First-principles data

At the r2SCAN ΔSCF on r2SCAN+rVV10 geometries level, a C atom (bonded to 3 H and C; one of 8 alike) of intact adsorbed Ti(OiPr)4 on hydroxylated α-Al2O3(0001), with 15.3 bridging OH per nm² (coverage 0.73 per nm²) (remark: not checked against measurements) shows a core-level C 1s binding-energy shift (relative to C bonded to 3 H and C in gaseous Ti(OiPr)4) of -0.60 eV, an initial-state part of the C 1s shift (relative to C bonded to 3 H and C in gaseous Ti(OiPr)4) of 0.19 eV and a final-state (screening) part of the C 1s shift (relative to C bonded to 3 H and C in gaseous Ti(OiPr)4) of -0.79 eV.
At the DD-RSH-CAM level, substitutional calcium on the hafnium site in monoclinic HfO2 (space group P21/c) shows a distance between Ca and its nearest neighbor O in the +2 charge state of 2.15 Å, a displacement of Ca from the lattice site in charge state +2 of 0.23 Å, a distance between Ca and its nearest neighbor O in the +1 charge state of 2.15 Å, a displacement of Ca from the lattice site in charge state +1 of 0.25 Å, a distance between Ca and its nearest neighbor O in the 0 charge state of 2.20 Å and a displacement of Ca from the lattice site in charge state 0 of 0.18 Å.
According to RPBE//rev-vdW-DF2, the reaction CHCHCHC* → CCHCHC* + H* on Si/Ti-terminated C54-TiSi2(131) (axes a < b < c) (remark: not checked against measurements) has a ΔE_rxn (species adsorbed separately) of 0.60 eV.
According to PBEsol (partly with r2SCAN force constants) + T-matrix and Boltzmann transport, substitutional rhodium on the silicon site in 4H-SiC (4H polytype, Si(h) site, q = +1, no phonon-carrier scattering, directionally averaged) (remark: the same calculation in r2SCAN missed its lab check on dopants that give free carriers; the defect's scattering is probably a little low; from a small supercell, whose images affect the defect strongly) has a κ_L at 300 K with 1 × 10¹⁷ defects/cm³ of 419 W m⁻¹ K⁻¹, a k_L (300 K, defect conc. 1e18 cm⁻³) of 386 W m⁻¹ K⁻¹, a phonon contribution to the thermal conductivity at 300 K with 1 × 10¹⁹ defects per cm³ of 299 W m⁻¹ K⁻¹ and a lattice heat conductivity for 1 × 10²⁰ defects per cubic centimetre at 300 K of 162 W m⁻¹ K⁻¹.